DFT results

- Bi2ScS4Br [No. 12]: r²SCAN+rVV10 mass density 5.82 g/cc, energy above the convex hull of competing phases 1 meV/atom, cohesive energy 3.97 eV per atom
- Mg4ZnSe5 [No. 4]: r2SCAN mass density 3.62 g/cc, energy above the convex hull of competing phases 8 meV/atom, cohesive energy 3.44 eV per atom
- CaGa2Ge2O8 [No. 2]: r²SCAN+rVV10 mass density 4.15 g/cc, energy above the convex hull of competing phases 85 meV/atom, cohesive energy 5.22 eV per atom
- Sc4ZnS2 [Cmcm]: r2SCAN mass density 3.75 g/cc, energy above the convex hull of competing phases 8 meV/atom, cohesive energy 4.69 eV per atom, total density of states (TDOS) at EF 0.73 per eV per atom
- V2Al [No. 69]: r2SCAN mass density 5.14 g/cc, cohesive energy 4.50 eV per atom, total density of states (TDOS) at EF 0.72 per eV per atom
- Ga7AlP8 [No. 216]: r2SCAN mass density 3.90 g/cc, energy above the convex hull of competing phases 2 meV/atom, cohesive energy 3.71 eV per atom
- MnP-type molybdenum monoarsenide: r2SCAN mass density 8.72 g/cc, energy above the convex hull of competing phases 43 meV/atom, cohesive energy 4.51 eV per atom, total density of states (TDOS) at EF 0.51 per eV per atom
- In3SbTe2 (IST) [No. 139]: r²SCAN+rVV10 mass density 6.93 g/cc, energy above the convex hull of competing phases 51 meV/atom, cohesive energy 2.93 eV per atom, total density of states (TDOS) at EF 0.29 per eV per atom
- Ge3Te4 [R-3m]: r²SCAN+rVV10 mass density 6.35 g/cc, energy above the convex hull of competing phases 30 meV/atom, total density of states (TDOS) at EF 0.59 per eV per atom
- YCo2SiC [No. 63]: r2SCAN mass density 6.38 g/cc, energy above the convex hull of competing phases -21 meV/atom, cohesive energy 5.71 eV per atom, total density of states (TDOS) at EF 0.33 per eV per atom
- HgSb2 [No. 164]: r²SCAN+rVV10 mass density 8.57 g/cc, energy above the convex hull of competing phases 41 meV/atom, cohesive energy 2.05 eV per atom, total density of states (TDOS) at EF 0.32 per eV per atom
- Sb3Te2 [No. 166]: r2SCAN mass density 6.43 g/cc, energy above the convex hull of competing phases 43 meV/atom, cohesive energy 2.48 eV per atom, total density of states (TDOS) at EF 0.50 per eV per atom
- Ca3Bi2 (calcium bismuthide) [No. 164]: r²SCAN+rVV10 mass density 5.11 g/cc, energy above the convex hull of competing phases 27 meV/atom, cohesive energy 3.38 eV per atom
- Bi4Te2Se [No. 166]: r²SCAN+D4 mass density 8.20 g/cc, energy above the convex hull of competing phases 2 meV/atom, total density of states (TDOS) at EF 0.02 per eV per atom
- Cd4O3S [I-42m]: r2SCAN mass density 6.07 g/cc, energy above the convex hull of competing phases 96 meV/atom, cohesive energy 3.00 eV per atom
- CuZn2GaTe4 [I-42m]: r²SCAN+rVV10 mass density 5.85 g/cc, energy above the convex hull of competing phases 5 meV/atom, cohesive energy 2.99 eV per atom